RhPt3In (#63), (001) surface, 5.9 Å film by hybrid DFT (HSE06) => theoretical band gap 0.00 eV
Sr3PdSn3Bi2 (P-62m), (10-10) surface, 21.2 Å film by r²SCAN+SOC (remark: doubtful: it includes the strain energy of another functional's geometry) => surface energy 0.36 J/m2
delafossite PdCoO2 (#166) by BLYP => density of states within about 0.4 eV of the Fermi level 0.323 states/eV per atom
Pb4SnSeTe4 (#166), (11-20) surface, 6.7 Å film by DFT (r2SCAN) => work function 4.20 eV
V2WSi2, film, in (100) orientation,, about 10 Å thick (on the ordered crystal's own axes), with Nb for the outermost V by rev-vdW-DF2 => work function 4.55 eV
Pt9InSn2 (#123), neutral vacant Pt site (site 3 of 4), 24-atom cell, from the pure elements by DFT (r2SCAN) => formation energy 1.08 eV
Nb2Se (C2/m), (100) surface, 6.9 Å film by DFT-PBEsol => surface energy 1.11 J/m2
Y6Zn5Al (#65), neutral Al-on-Y antisite (next to 1 Al and 7 Zn), 36-atom cell, from the pure elements by BEEF-vdW (remark: doubtful: it includes the strain energy of another functional's geometry) => formation energy 0.64 eV
GeSe (#44), (100) surface, 11.3 Å film by MS-PBEl (remark: doubtful: it includes the strain energy of another functional's geometry) => surface energy 0.26 J/m2
Cu2ZnHg3B2Se8 (C2) by DFT (r2SCAN) => density 6.914 g/cm³, mean distance to the nearest neighbour 2.257 Å, lattice constant a 8.095 Å, lattice constant b 10.61 Å, lattice constant c 8.099 Å, β of the conventional cell 90.04 °
LaZrCu (Cmcm), (001) surface, 9.9 Å film by SOGGA => work function 3.34 eV
Nb2MoRu9 (#123), neutral vacant Mo site, 48-atom cell, from the pure elements by DFT-PBEsol => formation energy 3.71 eV
fcc Rh, Si at a substitutional site, 1 in 27 by rev-vdW-DF2 (remark: doubtful: it includes the strain energy of another functional's geometry) => substitution energy -1.06 eV
X1-Lu2SiO5, Co substituting for Si, 1 in 4 by hybrid DFT (HSE06) => theoretical gap between filled and empty levels 2.531 eV, net spin moment of the cell 5 μB, largest spin moment on one atom 3.205 μB
EuC2 (I4/mmm), (100) surface, 9.5 Å film by HISS => theoretical band gap 0.00 eV
orthorhombic YFeO3 (Pnma) by MS-B86bl => density of states within about 0.4 eV of the Fermi level 0.283 states/eV per atom, spin polarisation near the Fermi level -14.45 %, largest spin moment on one atom 2.597 μB